Calculated properties

According to GGA-PBEsol, HgCd4SeTe4 (space group R3m) (+1.5% biaxial strain in the (0001) plane, other dimensions held) has an energy relative to the unstrained cell of 4.445 meV/atom and a mean in-plane stress, positive in tension of 1.393 GPa.
At the GGA-PBEsol level, In3Al2As2Bi3 (space group Imm2) (remark: metallic, and in good metals electrons carry most of the heat; the lattice part leaves out scattering by electrons, so may be too high) shows a lowest optical phonon at the zone centre (negative if imaginary) of 22.87 cm⁻¹, a mean lattice thermal conductivity at 300 K of 3.324 W/(m K) and a mean lattice thermal conductivity at 300 K with a single isotope of each element of 3.325 W/(m K).
According to LDA, Al4P2AsSb (space group Amm2, no. 38) has a volume of 23 Å³ per atom.
At the r²SCAN level, BaSrLa4Ca2O10 (space group I422, no. 97) shows an energy of formation of -3.2 eV per atom.